When the gas-phase protolysis Ni(CH2CHCH2)Cp + CH3C(O)OH → Ni(CH3C(O)O)Cp + CH3CHCH2 is calculated with ωB97X-D3(BJ), the new Ni–O bond length in the first product is 2.04 Å, the Ni–O Mayer bond order in the first product (new bond) is 0.99, the Hirshfeld atomic charge of nickel in product 1 is 0.32 e, the length of the newly formed H–C bond in the second product is 1.10 Å and the Mayer bond index for the H-C bond formed in the second product is 0.96.
When the gas-phase protolysis Ni(acac)2 + HCOOH → Ni(HCOO)(acac) + Hacac (Hacac: acetylacetone (enol), acac: acetylacetonate) is calculated with ωB97X-D3(BJ) (remark: a ground state's spin is unsure), the new Ni–O bond length in the first product is 2.04 Å, the Ni–O Mayer bond order in the first product (new bond) is 0.96 and the Hirshfeld atomic charge of nickel in product 1 is 0.47 e.